DFT results

amorphous InGaZnO4, Zn atom (bonded to 5 O; 2.78 Å from the defect) at interstitial H (charge -1; as a hydroxyl; nearest metals Ga at 2.3 Å, Ga at 2.5 Å, Zn at 2.8 Å, In at 2.9 Å and In at 3.0 Å) by HSE06 on r2SCAN geometries (remark: such values missed their lab check; a learned potential made the glass; it may ionize in a larger cell; metals trap two of the electrons, and in HSE06 such forms are almost never as stable as charge +1; includes a lasting rearrangement of the glass) => ⁶⁷Zn quadrupole coupling constant (C_Q) -29.2 MHz